According to PBEsol (partly with r2SCAN force constants) + T-matrix and Boltzmann transport, K on Al's site in alpha-Al2O3 (R-3c) (charge -2, K relaxed off the site, no free-carrier scattering, 1e20 defects/cm³, 300 K, relaxation-time approximation) (remark: the same calculation in r2SCAN missed its lab check on dopants that give free carriers; the defect's scattering is probably a little low) has a frequency at which the cumulative κL reaches 50% of its total of 3.9 THz and a mean free path below which phonons carry 50% of the heat of 53 nm.

At the HSE06 level, Nb on B's site in h-BN (P63/mmc) (with the pure elements as reservoirs) (remark: a hybrid suits this metal reservoir poorly; not checked against measurements) shows a ΔEf(q = -2) with the Fermi energy at the VBM of 15.39 eV.

At the B3LYP-D4/C-PCM level, the F⁻-assisted Si–O hydrolysis step in the aqueous etching of SiO2 (modeled by the Si(OSiH3)F2-OSiH3 cluster) (associative pathway, 3 additional explicit waters, etchant concentration 1 mol/L) (remark: this method missed its lab check) shows a ΔG(lower → upper point) at T = 25 °C using the barrier-determining pair from ωB97M-V of 45.5 kJ/mol.

At the r2SCAN+rVV10 level, an unsupported 12-cation-layer Hf0.5Zr0.5O2 (112) slab cleaved from the tetragonal P42/nmc phase (hkl relative to a 3.6 Å × 3.6 Å × 5.2 Å cell, alternating Hf and Zr cation planes, unpassivated) (remark: this method missed its lab check; it may have no barrier to the lower form; only metastable) shows a relative change in interlayer spacing from the bulk value for cation layers 1 and 2 (layer 1 at the surface, mean of the two faces) of -17.2 %, a relative change in interlayer spacing from the bulk value for cation layers 2 and 3 (layer 1 at the surface, mean of the two faces) of 12.8 %, a relative change in interlayer spacing from the bulk value for cation layers 3 and 4 (layer 1 at the surface, mean of the two faces) of -2.5 %, a relative change in interlayer spacing from the bulk value for cation layers 4 and 5 (layer 1 at the surface, mean of the two faces) of 1.1 %, a relative change in interlayer spacing from the bulk value for cation layers 5 and 6 (layer 1 at the surface, mean of the two faces) of 0.2 % and a relative change in interlayer spacing from the bulk value for cation layers 6 and 7 (layer 1 at the surface, mean of the two faces) of -0.1 %.

According to r2SCAN-D4//ωB97X-D3(BJ), the gas-phase dissociative electron attachment e⁻ + LaCl3(SMe2) → LaCl2(SMe2) + Cl⁻ (remark: not checked against measurements) has a thermochemical threshold at 0 K of 1.94 eV.

At the LAK on r2SCAN geometries level, a Zn atom (bonded to 6 O; 3.18 Å from the defect) at interstitial H (charge -1; as H on metal; nearest metals Ga at 1.7 Å, Zn at 1.7 Å, Zn at 2.8 Å, Ga at 3.1 Å and Zn at 3.2 Å) in InGaZnO4 in the amorphous phase (remark: such values missed their lab check; a learned potential made the glass; usually not the lowest form at this charge) shows a ⁶⁷Zn quadrupolar coupling constant C_Q of 16.3 MHz.

According to rev-vdW-DF2//r2SCAN+rVV10, the reaction ZrCp(NMe2)3 → ZrC11H23N3* (in which the surface's N-Si bond parts; ZrCp(NMe2)3 = (cyclopentadienyl)tris(dimethylamido)zirconium) on a-Si3N4 with an areal density of 4.3 per nm² for NH2 and 4.3 per nm² for NH (A = 1.16 nm² per cell) (remark: not checked against measurements; its edge-sharing tetrahedra may be unusually reactive; one patch of a glass that a learned potential made; other bonds change too; the slab has a lower form) has an adsorbed-product state energy with respect to the isolated reactants (with annealing of the surface) of -1.32 eV.

At the transition-state theory on r2SCAN+rVV10 level, bis(ethylcyclopentadienyl)ruthenium adsorbed on a full inhibitor layer of methanesulfonic acid (bound by MeSO3H → CH3SO3* + ½ H2; 5.4 per nm²) on clean Cu(111) (1.48 nm² slab cell, gas phase at 10 Pa) (remark: not checked against measurements; the reference layer relaxed to a lower form; with estimated vibrations) shows a log10 of the equilibrium fractional coverage by the intact molecule at 250 °C, ignoring reactions of -8.8.

At the rev-vdW-DF2 level, the band of the scissor of NH2 bonded to Al (4 modes per cell) at the reacting site before the step N-H* + Hf(NMe2)4 → N-Hf(NMe2)3* + HNMe2 on saturated AlN(10-10) with one Al–NH2 bond per topmost Al and one N–H bond per topmost N (in-plane cell area of 0.9 nm²) (remark: not checked against measurements) shows an infrared intensity I⊥ (per cell, field perpendicular to the surface plane) of 63 km/mol.

According to r2SCAN with HSE06 band edges, interstitial O in GeSi3 (P-4m2) (an ordered alloy, with the pure elements as reservoirs) (remark: a lower state may be missing; not checked against measurements) has an energy of defect formation with the Fermi level at the gap centre of -2.83 eV and a favored charge state for the Fermi level at the gap center of 0.00 e.

At the r2SCAN+rVV10 level, acetone adsorbed on a free monolayer of MoS2 (coverage 0.72 × 10¹⁴ cm⁻², molecular state) shows a surface distortion energy of 0.00 eV, an adsorbate contribution to the deformation energy of 0.00 eV, an interaction energy of the strained adsorbate and surface in the distortion/interaction analysis of -0.35 eV and a nonlocal dispersion component of E_ads of -0.24 eV.

According to PBEsol, wurtzite Al0.67Sc0.33N alloyed with La at 8.33% of the cation sites ((0001) film, 0% biaxial strain, one Al28Sc16La4N48 SQS) (remark: not checked against measurements) has a c-axis longitudinal speed of sound under open-circuit conditions of 7.89 km s⁻¹.